compound  space group  case  method  remark  result
In-Zn-O in the amorphous phase (In:Zn at. ratio 1:1)  -  O atom (bonded to 1 In and 3 Zn; 2.82 Å from the defect) at interstitial H (charge -1; as H on metal; nearest metals Zn at 1.7 Å, Zn at 1.8 Å, In at 2.2 Å, Zn at 3.3 Å and Zn at 3.3 Å)  r2SCAN meta-GGA  such values missed their lab check; a learned potential made the glass; usually not the lowest form at this charge; includes a lasting rearrangement of the glass  quadrupole coupling C_Q of ¹⁷O 1.82 MHz; field-gradient asymmetry η 0.78
bare Pnma-NiSi(010) (shortest cell edge along b)  -  C atom (bonded to 3 H and C; one of 2 alike) of intact adsorbed acetone, coverage 0.89 per nm²  r2SCAN+rVV10  the thin slab distorts; the surface is metastable, as it has a lower form  shortest bond length C-H 1.09 Å; longest bond length C-H 1.10 Å; bond length C-C 1.52 Å; height above the adsorbate-free surface's top heavy atom 2.7 Å
an O vacancy with added 2 F near the interface of amorphous Al2O3 on amorphous InGaZn4O7  -  5.2 Å into the amorphous Al2O3 from interface 1  r2SCAN meta-GGA  one site in one model; a nearby site is lower; a lower state of another sort isn't counted; includes a wider rearrangement of the stack; a lower structure may be missing; not checked against measurements  passivation reaction energy (negative if exothermic) exchanging atoms with F2 molecules (Fermi level at mid-gap of amorphous InGaZn4O7) -5.90 eV; passivation reaction energy (negative if exothermic) from 2 HF, releasing H2 (Fermi level at mid-gap of amorphous InGaZn4O7) -0.26 eV
sinoite (disilicon dinitride oxide)  -  complex of fluorine at the oxygen position and the hydrogen interstitial, charge -1, spin 1/2, about Cs symmetry, nucleus: H with 2 Si at 1.76 to 1.77 Å, part of the defect, 1.76 Å from the atom with the most spin  HSE06 hybrid DFT  this charge is never the stable one  principal ¹H hyperfine value (smallest in size) 258 MHz; principal ¹H hyperfine value (middle in size) 260 MHz; principal ¹H hyperfine value (largest in size) 269 MHz
the aqueous cleavage of the Si-H bond of SiH(SiH3)2-H (a cluster model of silicon) by NH2O⁻  -  3 further explicit waters, etchant at 1 mol/L, associative path  ωB97M-V/C-PCM//B3LYP-D4  this method missed its lab check  Gibbs energy of the reactant complex relative to the separated reactants (25 °C) 21.5 kJ/mol; Gibbs energy of the first transition state relative to the separated reactants (Si-O forms, 25 °C) 22.8 kJ/mol; Gibbs energy of the intermediate relative to the separated reactants (adduct, 25 °C) 6.1 kJ/mol; Gibbs energy of the second transition state relative to the separated reactants (Si-H breaks and H transfer, 25 °C) 67.5 kJ/mol; Gibbs energy of the product complex relative to the separated reactants (25 °C) -53.7 kJ/mol
adsorbed CH3N on Hf/N-terminated HfN(100)  -  -  rev-vdW-DF2  the program warned about an electronic state  shortest bond from adsorbate N to surface Hf 1.86 Å; C-H bond length within the adsorbate 1.11 Å; C-N bond length within the adsorbate 1.42 Å
reaction N2H4* + Cl* → NH2NH* + HCl* on the Rh(111) surface  -  -  harmonic transition-state theory on r2SCAN+rVV10//rev-vdW-DF2  the same calculation in rev-vdW-DF2 missed its lab check on barriers; the slab's lower magnetic state isn't used  log10 of the forward rate constant in s⁻¹ (200 °C, per site at unit coverages) -2.8; log10 of the forward rate constant in s⁻¹ (300 °C, per site at unit coverages) -0.1; log10 of the forward rate constant in s⁻¹ (400 °C, per site at unit coverages) 1.9; log10 of the backward rate constant in s⁻¹ (300 °C, per site at unit coverages) 8.4
C-type yttrium sesquioxide  -  hydrogen interstitial, charge +1, atom: Y with 6 O at 2.22 to 2.36 Å and 1 H at 2.32 Å, 2.3 Å from the defect  PBEsol ΔSCF on r2SCAN geometries  such values missed their lab check, which had only other elements  core-level Y 3d binding-energy shift (relative to the same site in the perfect crystal) 0.29 eV; core-level Y 3d binding-energy shift (relative to the mean over Y's sites in the perfect crystal) 0.26 eV
F2 adsorbed at the a-Si3N4 surface with 4.3 nm⁻² NH2 and 4.3 nm⁻² NH  -  coverage 0.86 per nm², reacted: split into 2 × F (on Si), 1 F-F bond opened  RPBE-D3//r2SCAN+rVV10  not checked against measurements; one small patch, and a learned potential made the glass; the surface is metastable, as it has a lower form  reactive adsorption energy from the gas (negative if exothermic) -5.04 eV
F occupying the oxygen site in amorphous 2:1:3 In-Ga-Zn oxide  -  at an O site originally bonded to Ga at 1.86 Å, Zn at 1.99 Å, Zn at 2.07 Å, In at 2.24 Å  HISS  a learned potential made the glass; not checked against measurements; one site in one model  reaction energy of filling the O vacancy (negative if favourable) (from ½F2, charge 0 when empty and +1 when filled, Fermi level at the conduction band minimum) -3.54 eV
electron-impact cracking of PtI2 gas to PtI⁺ + I + 2e⁻  -  -  ωB97M-V//ωB97X-D3(BJ)  not checked against measurements; unsure, as CCSD(T) disagrees; includes a large, rough spin-orbit shift  thermochemical threshold energy at 0 K 10.95 eV
a single Mn adatom at a close-packed step of Cu(100)  -  -  transition-state theory on RPBE with r2SCAN+rVV10's prefactor  the same calculation in r2SCAN+rVV10 missed its lab check on barriers  rate per path of descending the step by a hop (25 °C) 29 s⁻¹; rate per path of descending the step by a hop (100 °C) 5000 s⁻¹; rate per path of descending the step by a hop (250 °C) 1.8e+06 s⁻¹; rate per path of descending the step by a hop (400 °C) 4.6e+07 s⁻¹
amorphous InGaZnO4 with a low mass density of 5.24 g cm⁻³  -  Ga atom (neighbours O at 1.82, 1.86 and 1.94 Å; nearest metal Zn at 2.83 Å; 1.87 Å from the defect) with the most spin in its sphere at an O vacancy (charge +1; the missing O was bonded to 1 Ga and 2 Zn; nearest metals Ga at 1.9 Å, Zn at 2.3 Å, Zn at 2.3 Å, Zn at 3.1 Å and In at 3.7 Å)  r2SCAN meta-GGA  a learned potential made the glass; this form is never the stable one in HSE06  net s spin on the atom (in its PAW sphere) 0.142 electrons; net p spin on the atom (in its PAW sphere) 0.117 electrons; net d spin on the atom (in its PAW sphere) 0.003 electrons
SiH2F2(ads) → SiHF2(ads) + H(ads) on Si-terminated NiSi2(111)  -  -  harmonic transition-state theory on optB88-vdW//rev-vdW-DF2  the same calculation in rev-vdW-DF2 missed its lab check on barriers  log10 of the forward rate constant in s⁻¹ (200 °C) 6.0; log10 of the forward rate constant in s⁻¹ (300 °C) 7.0; log10 of the forward rate constant in s⁻¹ (400 °C) 7.6; log10 of the backward rate constant in s⁻¹ (300 °C, per site at unit coverages) 2.4; log10 of the reaction probability per collision from the gas (300 °C) -6.0
α-cristobalite SiO2(101) surface with 4.9 single silanol groups per nm²  -  surface O atom (bonded to H and Si, and to La of the adsorbate; 0.1 Å above the adsorbate-free surface's top heavy atom) beside intact adsorbed La(iPrCp)3, coverage 0.61 per nm²  r2SCAN on r2SCAN+rVV10 geometries  -  Bader charge of O (ground state) -1.49 e; Bader charge of O (with the core hole, counting its charge) -0.93 e
gaseous Rh(OH)2  -  name: dihydroxorhodium  binary-encounter-Bethe (BEB) theory on Hartree-Fock orbitals with an ωB97M-V threshold  not checked against measurements; Hartree-Fock's electronic state may differ from DFT's  electron-impact ionization rate coefficient (Maxwellian electrons, kT = 2 eV) 1.4e-16 m³/s; electron-impact ionization rate coefficient (Maxwellian electrons, kT = 3 eV) 1.2e-15 m³/s; electron-impact ionization rate coefficient (Maxwellian electrons, kT = 5 eV) 8.8e-15 m³/s; electron-impact ionization rate coefficient (Maxwellian electrons, kT = 10 eV) 5e-14 m³/s
gas-phase reaction Ti(NMe2)3(OiPr) → Ti(NMe2)3(OH) + propene  -  -  transition-state theory on PBE0-D3(BJ)  not checked against measurements  log10 of the high-pressure rate constant in s⁻¹ (200 °C) -15.5; log10 of the high-pressure rate constant in s⁻¹ (300 °C) -10.4; log10 of the high-pressure rate constant in s⁻¹ (400 °C) -6.8
the gas-phase dissociative electron attachment e⁻ + SeCl(SMe) → SeCl⁻ + SMe  -  -  PBE0-D3(BJ)//ωB97X-D3(BJ)  not checked against measurements  thermochemical threshold energy at 0 K 0.13 eV
gaseous Ir(acac)2Cl  -  acac: acetylacetonate  ωB97X-D3(BJ)  -  dipole moment 2.29 D
glassy In2O3  -  O atom (of a hydroxyl; neighbours In at 2.18 Å (which has 5 O), In at 2.19 Å (5 O), In at 2.29 Å (7 O); H at 1.001 Å; 1.0 Å from the defect) at interstitial H (charge +1; as a hydroxyl; nearest metals In at 2.5 Å, In at 2.5 Å, In at 2.7 Å, In at 2.8 Å and In at 2.9 Å)  LAK on r2SCAN geometries  such values missed their lab check; a learned potential made the glass  quadrupole coupling C_Q of ¹⁷O -5.02 MHz; field-gradient asymmetry η 0.12
calcium- and tin-codoped wurtzite AlN, with 4.17% and 4.17% of cation sites occupied, respectively  -  stress-free, one quasi-random Al44Ca2Sn2N48 cell, single domain  HSE06 hybrid DFT  not checked against measurements  elastic constant C11 372 GPa; elastic constant C12 136 GPa; elastic constant C13 111 GPa; elastic constant C33 345 GPa; elastic constant C44 111 GPa
CH2 adsorbed on the Si-terminated CoSi2(111) surface pre-covered by 5.4 Cl nm⁻²  -  1.12 nm² cell  optB88-vdW//rev-vdW-DF2  the same calculation in rev-vdW-DF2 missed its lab check on clean surfaces; the surface itself rearranges; the layer rearranges into a lower form than its reference  formation energy (against CH4(g) and H2(g)) 0.63 eV; change in adsorption energy from the clean surface (positive if weaker) -0.18 eV
perovskite SrTiO3 with 1 Ba for Sr in 4 formula units  -  (001) film clamped to the lattice of SrRuO3, space group Pm, pseudocubic axes a ≤ b  DFT-LDA  not checked against measurements; for one orientation of the dopants; its symmetry isn't settled  lattice constant a 3.864 Å; lattice constant b 3.864 Å; lattice constant c 3.894 Å; volume per formula unit 58.14 Å³; mean bond angle at the anions that join octahedra 177.0 degrees
h-BN  P63/mmc  O on N's site  r2SCAN+rVV10 with HSE06 band edges + a polaron self-interaction correction  such peaks were too low in GaN; this method missed its lab check on levels  emission peak if radiative (hole capture at charge 0) 2.66 eV